Simulation summary

PBEsol run on rhombohedral CdSnF6 in R-3 finished: E_f = -2.38 eV/atom
HSE06 run on monoclinic Y4AsN2Se in P2/m finished: E_f = -1.74 eV/atom